Computed values

Compound; Symmetry; experiment; Theory; Optical dielectric constant calculated with r2SCAN
orthorhombic Ca2Si; -; -; r²SCAN; 12.65
GeF3; P-1; -; r²SCAN; 2.52
ε-O5PV; Cc, monoclinic; -; r²SCAN; 4.37
CaI2; C2/m, monoclinic; -; r²SCAN; 3.56
As4CuGaSi2; I-42m, tetragonal; -; r²SCAN; 14.60
Pb2BrCl3; Pmn21; -; r²SCAN; 5.06
HgO4Sc2; Fd-3m, cubic; -; r²SCAN; 4.91
CdO6Pb2Te; R-3, rhombohedral; -; r²SCAN; 5.25
Na2Se4SiTl2; C2/c, monoclinic; -; r²SCAN; 5.87
CsNbMoO6; Ima2; -; r²SCAN; 4.71
NaP3Si2; Cmc2_1, orthorhombic; -; r²SCAN; 8.99
GaS4TlY2; R-3m, rhombohedral; -; r²SCAN; 6.89
AgBiSCl2; Cmcm; -; r²SCAN; 6.31
wurtzite ZnTe; P63mc; ZnTe (zincblende, F-43m): electronic permittivity = 7.3; r²SCAN; 7.64
NaPZn; P4/nmm, tetragonal; -; r²SCAN; 7.83
O3Rh2(II); -; -; r²SCAN; 14.81
AsBaHMg; P3m1, trigonal; -; r²SCAN; 7.18
Sr2LaAlO5; Fmmm; -; r²SCAN; 3.76
Cl2IK; Pbca, orthorhombic; -; r²SCAN; 3.26
ordered Cs0.5K0.5LaO2; Pm, monoclinic; -; r²SCAN; 3.65
AlRhO3; P63/mmc; -; r²SCAN; 5.58
SiN; Pbca; -; r²SCAN; 4.91
ISbSe; P3m1, trigonal; -; r²SCAN; 11.26
calcite-type AlBO3; R-3c, rhombohedral; -; r²SCAN; 3.04